Calculated properties

r2SCAN meta-GGA run on Nb₄Co₅NiAl₂ (#38) (remark: doubtful: the cell and its end members may not have kept one structure) finished: energy of mixing ΔE_mix (reference states: Nb₂Co₃Al and Nb₂Ni₃Al, both in space group P63/mmc) = -3.722 meV atom⁻¹